{"formula": "Mn3Co3GaSi", "sg": "P4mm", "xc": "SevenNet-l3i5 (machine-learned potential)", "remark": "doubtful: it relaxed to a cell whose proportions differ from the given one's by over 8%", "atomic volume [A^3/atom]": 11}